Computed values

Compound  Space group  Case  Method  Result
cubic BeCr2O4  Fd-3m  (100) surface  r²SCAN  surface energy 1.59 J/m²
monoclinic GeSi2Te5  P21/c  -  r2SCAN+rVV10  energy of formation -0.05 eV per atom
tetragonal K2Na3B3  I4/mmm  -  r²SCAN  net moment 0.00 μB per atom
CuTiSe2  Cm  -  r²SCAN  volume 19.4 Å³ per atom